Computed values

| Crystal | Symmetry | Method | Remark | Mean electron mass [m_e] | lab value |
|---|---|---|---|---|---|
| tetragonal K3NbO4 (potassium niobium oxide) | I4/mmm | TASK | doubtful | 0.57 | - |
| trigonal ScGa4AlSb6 (scandium gallium aluminum antimonide) | P3m1 | r2SCAN+rVV10+SOC | - | 0.48 | - |
| Ba2HgO3 | R-3m | GGA-PBEsol | doubtful: two programs disagree under PBEsol | 0.95 | - |
| tetragonal PbNbNO2 | I4cm | HISS | doubtful | 0.70 | - |
| CuAu-type copper gallium disulfide | - | WC | - | 0.11 | CuGaS2 (I-42d): electron mass 0.13 m_e (phase-shift-difference) |
| rhombohedral InGa4As5 (indium gallium arsenide) | R3m | r2SCAN+SOC | - | 0.03 | - |
| monoclinic Sr2SeS2 | C2/m | GGA-PBEsol | - | 0.33 | - |
| orthorhombic In3Ga3As2P4 | Pmm2 | r2SCAN meta-GGA | - | 0.08 | - |